{"formula": "TiCr2", "sg": "Fd-3m, cubic", "case": "r2SCAN-optimized geometry", "xc": "HSE06 + Boltzmann transport with a constant relaxation time", "remark": "the same calculation in r2SCAN missed its lab check on Hall coefficients for a constant mean free path; the mean Hall coefficient's sign depends on the scattering that is assumed", "ordinary RH at 295 K (low-field limit, negative if electron-like) [×10⁻¹⁰ m³/C]": 0.175}
{"formula": "Ca2Cu6P5", "sg": "I4/mmm", "case": "r2SCAN structure", "xc": "PBEsol", "average Fermi velocity [×10⁵ m/s]": 6.03}
{"formula": "H-precovered Si0.75Ge0.25(001)-(2×1), reaction site excepted", "case": "reaction Cl* + H* → HCl(g) (recombinative desorption) at neighbouring atoms of two dimers in one row (Si-Cl and Si-H), surface supercell of 2.41 nm²", "xc": "r2SCAN+rVV10", "remark": "not checked against measurements; one random arrangement of the alloy", "E_rxn to fully separated products [eV]": 3.19, "energy change of reaction up to the adsorbed products [eV]": 3.16, "ΔE_des of the gaseous product [eV]": 0.02}
{"formula": "isolated Rh atom on free-standing monolayer 1H-MoS2 containing a tilt grain boundary of misorientation angle 21.8° made of 5- and 7-membered rings with S-S homoelemental bonds", "xc": "rev-vdW-DF2 on r2SCAN+rVV10 geometries", "remark": "not checked against measurements; a trap on the path costs more to leave; assumes that the spin changes freely; leaving the opening costs more", "penetration barrier through the sheet from the landing site [eV]": 0.64}
{"formula": "AlN (wurtzite), B content 12.5% and La content 12.5% of cation sites", "case": "fully relaxed Al36B6La6N48 supercell, one special quasi-random structure", "xc": "r2SCAN+rVV10", "remark": "this method missed its lab check", "εxx^∞ (x ⊥ c)": 5.03, "high-frequency dielectric constant parallel to the c axis": 5.13}
{"formula": "an isolated pair of neutral Cu and Nb atoms", "case": "lowest electronic state found, classical scattering by the repulsive part of the potential, by centre-of-mass energy", "xc": "scalar-relativistic LDA", "remark": "not checked against measurements", "elastic momentum-transfer cross section Qm at 100 eV [Å²]": 3.80, "elastic momentum-transfer cross section Qm at 300 eV [Å²]": 2.42, "elastic momentum-transfer cross section Qm at 1000 eV [Å²]": 1.38, "elastic momentum-transfer cross section Qm at 3000 eV [Å²]": 0.740}
{"formula": "dissociation of adsorbed H2 into 2 H adatoms on Ir(111) with CH preadsorbed at 7.8 nm⁻²", "case": "A = 1.03 nm²", "xc": "harmonic transition-state theory on rev-vdW-DF2", "remark": "this method missed its lab check on clean surfaces' barriers; a stray imaginary mode, so a lower structure may lie near; the saddle is mainly another motion than the bond's breaking", "log₁₀ of the forward rate constant kf (s⁻¹) at 200 °C": 8.8, "log₁₀ of the forward rate constant kf (s⁻¹) at 300 °C": 9.3, "log₁₀ of the forward rate constant kf (s⁻¹) at 400 °C": 9.7, "log10 kb (s⁻¹ per site, unit coverages) at 300 °C": 7.2, "log10(reaction probability per collision from the gas) at 300 °C, site blocking by the layer ignored": -2.2}
{"formula": "the gas-phase dissociation SiH2(OSiH3)⁻ → SiH2 + SiH3O⁻", "xc": "ωB97M-V//ωB97X-D3(BJ)", "remark": "not checked against measurements", "fragmentation energy at 0 K [eV]": 2.73}